With hybrid DFT (HSE06), we obtain for Zn₂Sb₃As (P4₁) a calculated Eg of 1.14 eV.
Calculations on Li₃LuZr₃Ni₄In₃Bi (Cm) with hybrid DFT (HSE06) yield a calculated Eg of 0.52 eV.
In the lab, GaP (F-43m) shows a band gap of 2.24 eV (300 K). Calculations on zinc-blende GaP (F-43m) with r2SCANh yield a calculated Eg of 2.32 eV.
Calculations on In₃S₄ (Cm) with DFT (r2SCAN) yield a calculated Eg of 1.70 eV.
Calculations on Mg2ScAsSe2 (P3m1) with r2SCAN+rVV10 yield a calculated Eg of 1.07 eV.
Experiment gives Sb2O5 (phase not stated) a band gap of 3.0 eV (anodic passive film on the metal). With hybrid DFT (HSE06), we obtain for Sb₂O₅ (C2/c) a calculated Eg of 2.29 eV.
With hybrid DFT (HSE06), we obtain for Al₂SnO₅ (P2/m) a calculated Eg of 4.82 eV.
With hybrid DFT (HSE06), we obtain for Tl₃PbZrTe₄I (P2₁/c) a calculated Eg of 0.89 eV.
Calculations on Be₆SiO₈ (Pmn2₁) with hybrid DFT (HSE06) yield a calculated Eg of 8.62 eV.
With DFT (r2SCAN), we obtain for SrMg₂Mo₃O₁₂ (R-3c) a calculated Eg of 4.59 eV.
As measured, KTaO3 (Pm-3m) has a band gap of 3.5 eV (perovskite, approximate). Calculations on perovskite KTaO₃ with G0W0 with spin-orbit coupling yield a calculated Eg of 3.76 eV.
With hybrid DFT (HSE06), we obtain for Zn2SiS2 (Imm2) a calculated Eg of 2.31 eV.